Compound	Method	Remark	Result
AgTa/a-ZrO$_2$	r²SCAN	a learned potential made the glass	vacuum work function of the separated metal slab 3.94 eV; W$_{sep}$ (unrelaxed) 1.10 J/m²
Ru/a-Al$_2$O$_3$	r²SCAN	a learned potential made the glass	vacuum work function of the separated metal slab 4.49 eV; W$_{sep}$ (unrelaxed) 1.60 J/m²
AuMo/a-Al$_2$O$_3$	r²SCAN	a learned potential made the glass	vacuum work function of the separated metal slab 4.57 eV; W$_{sep}$ (unrelaxed) 0.703 J/m²
Rh$_3$Ti/a-ZrO$_2$	r²SCAN	a learned potential made the glass	vacuum work function of the separated metal slab 4.34 eV; W$_{sep}$ (unrelaxed) 2.42 J/m²
Mg3Pt on amorphous Al2O3	r²SCAN	a learned potential made the glass	vacuum work function of the separated metal slab 3.37 eV
IrPt/a-HfSiO$_4$	r²SCAN	a learned potential made the glass	vacuum work function of the separated metal slab 5.26 eV; W$_{sep}$ (unrelaxed) 0.826 J/m²
CaY/a-HfO$_2$	r²SCAN	a learned potential made the glass	vacuum work function of the separated metal slab 2.96 eV
Ir$_3$Al/a-HfO$_2$	r²SCAN	a learned potential made the glass	vacuum work function of the separated metal slab 4.57 eV; W$_{sep}$ (unrelaxed) 2.61 J/m²